DFT results

corundum-type Mg₄Ta₂O₉ by DFT-r2SCAN => hole self-trapping energy 0.86 eV, depth of the self-trapped hole's level 2.26 eV
anhydrite (calcium sulphate) in Cmcm, orthorhombic by DFT-r2SCAN => hole self-trapping energy 0.80 eV, depth of the self-trapped hole's level 2.23 eV
LiGaZrSn₂Ta₂O₁₃ in P2₁, monoclinic by DFT-r2SCAN => hole self-trapping energy 0.53 eV, depth of the self-trapped hole's level 1.69 eV
K5Mo2O8(OH)·H2O in P21/m by DFT-r2SCAN => hole self-trapping energy 1.37 eV, depth of the self-trapped hole's level 2.85 eV, depth of the level of a hole self-trapped on O 2.85 eV
rhombohedral YOF in R-3m by DFT-r2SCAN => hole self-trapping energy 0.97 eV, depth of the self-trapped hole's level 2.80 eV
KH₂S₃ in P1, triclinic by r2SCAN+rVV10 => hole self-trapping energy 0.70 eV, depth of the self-trapped hole's level 1.78 eV
Mg4HfSn4GeF30 in P1 by DFT-r2SCAN => hole self-trapping energy 1.77 eV, depth of the self-trapped hole's level 3.30 eV
Cs₃Cu₂Br₅ in Pnma, orthorhombic by r2SCAN+rVV10 => hole self-trapping energy 0.49 eV, depth of the self-trapped hole's level 1.03 eV
Sn₂(BF₄)F₃ in Pnma, orthorhombic by r2SCAN+rVV10 => hole self-trapping energy 1.23 eV, depth of the self-trapped hole's level 3.08 eV
KMg₁₂O₁₀F₅ in P4/mmm, tetragonal by DFT-r2SCAN => hole self-trapping energy 1.20 eV, depth of the self-trapped hole's level 2.69 eV
TlSbO₃ in P6₃22, hexagonal by r2SCAN+rVV10 (remark: no self-trapped carrier was found) => hole self-trapping energy 0.00 eV
Na₁₆Li₄H₂(CH₃)(CN₂)₈(NH₂) in P1, triclinic by r2SCAN+rVV10 => hole self-trapping energy 1.63 eV, depth of the self-trapped hole's level 3.26 eV
Na₁₂V₄O₁₅(O₂) in Pm, monoclinic by DFT-r2SCAN => hole self-trapping energy 1.34 eV, depth of the self-trapped hole's level 2.72 eV
K₄Mg₃AlTe₄SCl₃ in P1, triclinic by DFT-r2SCAN => hole self-trapping energy 0.88 eV, depth of the self-trapped hole's level 1.43 eV
defect chalcopyrite cadmium aluminum selenide by r2SCAN+rVV10 => hole self-trapping energy 0.22 eV, depth of the self-trapped hole's level 0.88 eV
LaYAl2O6 in Pmn21 by DFT-r2SCAN => hole self-trapping energy 0.50 eV, depth of the self-trapped hole's level 1.46 eV
beryllium orthosilicate in I4̄2d, tetragonal by DFT-r2SCAN => hole self-trapping energy 0.84 eV, depth of the self-trapped hole's level 2.21 eV
Na3AgY4CdF18 in P3 by DFT-r2SCAN => hole self-trapping energy 1.73 eV, depth of the self-trapped hole's level 3.53 eV
benitoite-type BaTiSi₃O₉ by DFT-r2SCAN => hole self-trapping energy 0.73 eV, depth of the self-trapped hole's level 2.03 eV
GeSi₂O₆ in C2/c, monoclinic by DFT-r2SCAN => hole self-trapping energy 0.74 eV, depth of the self-trapped hole's level 2.21 eV, depth of the level of a hole self-trapped on O 2.21 eV
beta-triboron silicide by DFT-r2SCAN (remark: no self-trapped carrier was found) => hole self-trapping energy 0.00 eV
palmierite-type Ba3Nb2O8 in R-3m by DFT-r2SCAN => hole self-trapping energy 0.91 eV, depth of the self-trapped hole's level 2.61 eV
B₄O₃N₂ in Cm, monoclinic by r2SCAN+rVV10 (remark: no self-trapped carrier was found) => hole self-trapping energy 0.00 eV
Cu₂ZnSiSeS₃ in Cm, monoclinic by DFT-r2SCAN (remark: no self-trapped carrier was found) => hole self-trapping energy 0.00 eV